DFT results

MgTiF6 (Fm-3m) by RS-DDH+SOC => calculated smallest direct gap 9.811 eV
CsBiSTe (R3m) by r²SCAN+SOC => volume 36.0 Å³ per atom
ordered InTe0.25Se0.25S0.5 (Cm) by r²SCAN+D3(BJ) => density 5.029 g/cm³, mean distance to the nearest neighbour 2.585 Å, lattice constant a 17.33 Å, lattice constant b 4.030 Å, lattice constant c 6.943 Å, β of the conventional cell 96.13 °
ordered In0.5Ga0.5SeI (P1) by r²SCAN+D3(BJ) => highest zone-centre vibration of the computed cell 262.0 cm⁻¹, energy of mixing from GaSeI and InSeI in the C2/m structure 11.68 meV/atom
ordered Sr0.75Ca0.25Ag2 (Cm) by SevenNet-l3i5 (machine-learned potential) => transverse speed of sound in a polycrystal 1.472 km/s, elastic Debye temperature 166.6 K
CsCa4P2As (P4/mmm) by PET-MAD-S 1.6 (machine-learned potential) => elastic constant C44 2.55 GPa, Poisson's ratio (Hill average) 0.274
Pd5In (P-62m) by r2SCAN meta-GGA => energy of formation -0.34 eV per atom
Ta3Cr5 (P4/mmm) by PET-OMat-S (machine-learned potential) => lowest optical phonon at the zone centre (negative if imaginary) 58.44 cm⁻¹
SrBi2ZrO6 (R-3) by optB88-vdW => volume 16.4 Å³ per atom
ordered Cs0.4Li0.6H (C2/m) by DFT (PBEsol) => energy of formation -0.29 eV per atom
ordered Sn0.5Si0.5HfO4 (P2/m) by DFT (PBEsol) => transverse speed of sound in a polycrystal 3.651 km/s, elastic Debye temperature 541.5 K
PdAgC2 (P63/mmc) by PBEsol+DMFT => calculated band gap 0.00 eV
La2YScO6 (P-6m2) by HSE06 hybrid DFT => mean electron mass 0.52 electron masses
ordered Rb0.5K0.5ZnF3 (Fm-3m) by PET-MAD-S 1.6 (machine-learned potential) => shear modulus (Hill average) 39.63 GPa, Young's modulus (Hill average) 102.5 GPa, highest zone-centre vibration of the computed cell 524.5 cm⁻¹, energy of mixing from KZnF3 and RbZnF3 in the Pm-3m structure 1.963 meV/atom, Poisson's ratio (Hill average) 0.293, longitudinal speed of sound in a polycrystal 5.467 km/s
Mg3Te2S (Cc), at 0.5 GPa by HISS => calculated smallest direct gap 3.611 eV
Ag2CdSnS2Se2 (Fmm2) by PET-OMat-S (machine-learned potential) (remark: without LO-TO splitting) => top optical phonon 291 cm⁻¹
Cs2SrH4 (I4/mmm) by vdW-DF2 => lowest optical phonon at the zone centre (negative if imaginary) 43.46 cm⁻¹
Ba2IrH5 (I4mm) by DFT-LDA => calculated smallest direct gap 0.278 eV
BeZn3S2Se2 (Amm2) by GLLB-SC => hole mass (harmonic mean over directions) 0.407 m_e
SnO2 (Pbca), +1% biaxial strain in the (001) plane by HSE06 hybrid DFT => calculated smallest direct gap 2.431 eV, energy relative to the unstrained cell 0.780 meV/atom, mean in-plane stress, positive in tension 0.558 GPa [experiment: unstrained SnO2 (P42/mnm): band gap = 3.6 eV (bulk)]
SnZn3Te4 (P-43m) by rev-vdW-DF2 => density of states within about 0.2 eV of the Fermi level 0.197 states/eV per atom
CsScSe2 (R3m) by DSH => calculated smallest direct gap 3.299 eV
LaY5Sc2O12 (P1) by DD-RSH-CAM => calculated band gap 7.38 eV
ZnTiF6 (C2/m) by DFT-LDA => mean electron mass 3.17 electron masses
V3Ru (Immm) by MS0 => volume 13.2 Å³ per atom
AuAlTe2 (I-42d) by HSE06 hybrid DFT => calculated band gap 1.17 eV
MnFeNi10 (C2/m) by HSE06 hybrid DFT => calculated band gap 0.00 eV
hexagonal InN, -2.4% uniaxial strain along [11-20] by HSE06 hybrid DFT => calculated smallest direct gap 0.669 eV, energy relative to the unstrained cell 4.572 meV/atom, uniaxial stress, positive in tension -4.345 GPa [experiment: unstrained InN (P63mc): band gap = 0.7 eV (approximate)]
ordered In0.2Al0.8P0.2As0.8 (R3m), +2% biaxial strain in the (0001) plane by r2SCAN meta-GGA => lattice constant a 4.122 Å, lattice constant c 49.15 Å, density 3.811 g/cm³, mean distance to the nearest neighbour 2.456 Å, shortest distance from Al to its first shell of neighbours 2.375 Å, longest distance from Al to its first shell of neighbours 2.503 Å
PtCd2In (P4/mmm) by HISS => calculated band gap 0.00 eV
Zr3RhCu2Al3 (P-62m) by MACE-MPA-0 (machine-learned potential) => volume 17.2 Å³ per atom
SrO2 (Cmcm), on the lattice of CaO2 by HSE06 hybrid DFT => calculated smallest direct gap 5.011 eV